First-principles data

Q: What does r2SCAN meta-GGA give for tetragonal Cs₂KIF₈ (space group I-4m2)?
A: The electron DOS mass m_de is 11 m₀, the effective density of states in the conduction band at 300 K is 9.7e+20 cm^-3, the energy offset of the second conduction band from the first is 0.01 eV, the effective hole mass is 12 m₀, the hole density-of-states effective mass is 19 m₀ and the VB effective density of states at 300 K is 2.1e+21 cm^-3.

Task: estimate the r²SCAN+rVV10 result for monoclinic C₁₀H₁₆Cl₄Se (space group C2/c).
Answer: electron DOS mass m_de 17 m₀, effective density of states in the conduction band at 300 K 1.8e+21 cm^-3, energy offset of the second conduction band from the first 0.00 eV, effective hole mass 2.8 m₀, hole density-of-states effective mass 3.1 m₀ and VB effective density of states at 300 K 1.4e+20 cm^-3

Task: estimate the r2SCAN meta-GGA result for rhombohedral InTaF₆ (space group R-3m).
Answer: electron DOS mass m_de 8.2 m₀, effective density of states in the conduction band at 300 K 5.9e+20 cm^-3, energy offset of the second conduction band from the first 0.01 eV, effective hole mass 1.6 m₀, hole density-of-states effective mass 1.5 m₀ and VB effective density of states at 300 K 4.5e+19 cm^-3

Task: estimate the r2SCAN meta-GGA result for Na3WO4Cl (space group P4/nmm).
Answer: electron DOS mass m_de 0.71 m₀, effective density of states in the conduction band at 300 K 1.5e+19 cm^-3, energy offset of the second conduction band from the first 0.22 eV, effective hole mass 17 m₀, hole density-of-states effective mass 27 m₀ and VB effective density of states at 300 K 3.5e+21 cm^-3

Task: estimate the r²SCAN+rVV10 result for rhombohedral KTlAl₂Cl₈ (space group R-3).
Answer: electron DOS mass m_de 9.8 m₀, effective density of states in the conduction band at 300 K 7.7e+20 cm^-3, energy offset of the second conduction band from the first 0.27 eV, effective hole mass 7.8 m₀, hole density-of-states effective mass 15 m₀ and VB effective density of states at 300 K 1.5e+21 cm^-3

Q: What does r²SCAN+U give for monoclinic CsBaCr₃F₁₂ (space group C2/c)?
A: The electron DOS mass m_de is 8.8 m₀, the effective density of states in the conduction band at 300 K is 6.6e+20 cm^-3, the separation between the lowest conduction band and the next one of the same spin is 0.00 eV, the energy offset to the CBM of the other spin channel is 0.08 eV, the hole density-of-states effective mass is 15 m₀ and the VB effective density of states at 300 K is 1.5e+21 cm^-3.

Task: estimate the r²SCAN+rVV10 result for orthorhombic Rb₃GaP₂ (space group Ibam).
Answer: electron DOS mass m_de 0.20 m₀, effective density of states in the conduction band at 300 K 2.2e+18 cm^-3, energy offset of the second conduction band from the first 1.07 eV, effective hole mass 1.3 m₀, hole density-of-states effective mass 2.0 m₀ and VB effective density of states at 300 K 7e+19 cm^-3

Q: What does r2SCAN meta-GGA give for trigonal MgGeWO₆ (space group P-31c)?
A: The electron DOS mass m_de is 1.1 m₀, the effective density of states in the conduction band at 300 K is 3e+19 cm^-3, the energy offset of the second conduction band from the first is 0.00 eV, the effective hole mass is 2.8 m₀, the hole density-of-states effective mass is 8.9 m₀ and the VB effective density of states at 300 K is 6.7e+20 cm^-3.

Task: estimate the r2SCAN meta-GGA result for tetragonal Tl₅YF₈ (space group I-4).
Answer: electron DOS mass m_de 3.9 m₀, effective density of states in the conduction band at 300 K 1.9e+20 cm^-3, energy offset of the second conduction band from the first 0.23 eV, effective hole mass 1.4 m₀, hole density-of-states effective mass 1.4 m₀ and VB effective density of states at 300 K 4.1e+19 cm^-3

Q: What does r²SCAN+U give for rhombohedral Zn₂FeRh₃O₈ (space group R-3m)?
A: The electron DOS mass m_de is 11 m₀, the effective density of states in the conduction band at 300 K is 8.7e+20 cm^-3, the separation between the lowest conduction band and the next one of the same spin is 0.00 eV, the effective hole mass is 2.6 m₀, the hole density-of-states effective mass is 2.8 m₀ and the VB effective density of states at 300 K is 1.2e+20 cm^-3.

Task: estimate the r²SCAN+rVV10 result for trigonal CsGaSbH (space group P3m1).
Answer: electron DOS mass m_de 0.13 m₀, effective density of states in the conduction band at 300 K 1.2e+18 cm^-3, energy offset of the second conduction band from the first 2.01 eV, effective hole mass 0.41 m₀, hole density-of-states effective mass 1.4 m₀ and VB effective density of states at 300 K 4e+19 cm^-3

Task: estimate the r²SCAN+rVV10 result for triclinic BaAg₂SnTeS₃ (space group P1).
Answer: electron DOS mass m_de 0.31 m₀, effective density of states in the conduction band at 300 K 4.2e+18 cm^-3, energy offset of the second conduction band from the first 1.17 eV, effective hole mass 0.47 m₀, hole density-of-states effective mass 0.50 m₀ and VB effective density of states at 300 K 8.9e+18 cm^-3

Task: estimate the r2SCAN meta-GGA result for Ba2InTaO6 (space group Fm-3m).
Answer: electron DOS mass m_de 8.7 m₀, effective density of states in the conduction band at 300 K 6.4e+20 cm^-3, energy offset of the second conduction band from the first 0.00 eV, effective hole mass 2.1 m₀, hole density-of-states effective mass 7.1 m₀ and VB effective density of states at 300 K 4.7e+20 cm^-3

Task: estimate the r2SCAN meta-GGA result for monoclinic Ho(SeO₃)F (space group P2₁/c).
Answer: electron DOS mass m_de 3.0 m₀, effective density of states in the conduction band at 300 K 1.3e+20 cm^-3, energy offset of the second conduction band from the first 0.00 eV, effective hole mass 3.4 m₀, hole density-of-states effective mass 8.4 m₀ and VB effective density of states at 300 K 6.1e+20 cm^-3

Q: What does r²SCAN+rVV10 give for tetragonal CsEuI₃ (space group P4/mbm)?
A: The electron DOS mass m_de is 1.2 m₀, the effective density of states in the conduction band at 300 K is 3.2e+19 cm^-3, the separation between the lowest conduction band and the next one of the same spin is 0.00 eV, the effective hole mass is 25 m₀, the hole density-of-states effective mass is 17 m₀ and the VB effective density of states at 300 K is 1.7e+21 cm^-3.

Q: What does r²SCAN+rVV10 give for monoclinic Rb₃CeSc₂Te₆ (space group C2/m)?
A: The electron DOS mass m_de is 1.4 m₀, the effective density of states in the conduction band at 300 K is 4.2e+19 cm^-3, the separation between the lowest conduction band and the next one of the same spin is 0.02 eV, the energy offset to the CBM of the other spin channel is 0.04 eV, the hole density-of-states effective mass is 19 m₀ and the VB effective density of states at 300 K is 2e+21 cm^-3.

Q: What does r2SCAN meta-GGA give for K4Pa3UN8 (space group R-3m)?
A: The electron DOS mass m_de is 6.7 m₀, the effective density of states in the conduction band at 300 K is 4.4e+20 cm^-3, the separation between the lowest conduction band and the next one of the same spin is 0.00 eV, the hole density-of-states effective mass is 18 m₀, the VB effective density of states at 300 K is 1.9e+21 cm^-3 and the separation of the two highest valence bands in the VBM spin channel is 1.11 eV.

Task: estimate the r²SCAN+rVV10 result for cubic Cs₂HgCdCl₆ (space group Fm-3m).
Answer: electron DOS mass m_de 0.23 m₀, effective density of states in the conduction band at 300 K 2.7e+18 cm^-3, energy offset of the second conduction band from the first 4.90 eV, effective hole mass 0.67 m₀, hole density-of-states effective mass 4.2 m₀ and VB effective density of states at 300 K 2.2e+20 cm^-3

Task: estimate the r²SCAN+rVV10 result for monoclinic BaGd₂Cl₈ (space group C2/m).
Answer: electron DOS mass m_de 48 m₀, effective density of states in the conduction band at 300 K 8.3e+21 cm^-3, separation between the lowest conduction band and the next one of the same spin 0.00 eV, energy offset to the CBM of the other spin channel 0.80 eV, effective hole mass 2.9 m₀ and hole density-of-states effective mass 4.3 m₀

Task: estimate the r2SCAN meta-GGA result for tetragonal CaAg₂P₄O₁₂ (space group P4/nbm).
Answer: electron DOS mass m_de 0.50 m₀, effective density of states in the conduction band at 300 K 8.8e+18 cm^-3, energy offset of the second conduction band from the first 1.40 eV, effective hole mass 3.5 m₀, hole density-of-states effective mass 5.3 m₀ and VB effective density of states at 300 K 3.1e+20 cm^-3

Q: What does r²SCAN+U give for orthorhombic LiNiMnO₄ (space group Imma)?
A: The electron DOS mass m_de is 3.1 m₀, the effective density of states in the conduction band at 300 K is 1.4e+20 cm^-3, the separation between the lowest conduction band and the next one of the same spin is 0.00 eV, the energy offset to the CBM of the other spin channel is 1.36 eV, the effective hole mass is 2.0 m₀ and the hole density-of-states effective mass is 2.0 m₀.

Q: What does r2SCAN meta-GGA give for triclinic K₂TlAsF₆ (space group P1)?
A: The electron DOS mass m_de is 1.2 m₀, the effective density of states in the conduction band at 300 K is 3.2e+19 cm^-3, the energy offset of the second conduction band from the first is 0.59 eV, the effective hole mass is 1.8 m₀, the hole density-of-states effective mass is 2.0 m₀ and the VB effective density of states at 300 K is 7.2e+19 cm^-3.

Task: estimate the r²SCAN+U+rVV10 result for tetragonal (NH₄)₂MnCl₆ (space group I4/m).
Answer: electron DOS mass m_de 1.3 m₀, effective density of states in the conduction band at 300 K 3.7e+19 cm^-3, separation between the lowest conduction band and the next one of the same spin 0.41 eV, effective hole mass 1.6 m₀, hole density-of-states effective mass 5.9 m₀ and VB effective density of states at 300 K 3.6e+20 cm^-3

Task: estimate the r2SCAN meta-GGA result for monoclinic Pr₅Ta₂O₁₂ (space group C2/m).
Answer: electron DOS mass m_de 8.7 m₀, effective density of states in the conduction band at 300 K 6.4e+20 cm^-3, separation between the lowest conduction band and the next one of the same spin 0.42 eV, effective hole mass 5.9 m₀, hole density-of-states effective mass 9.2 m₀ and VB effective density of states at 300 K 7e+20 cm^-3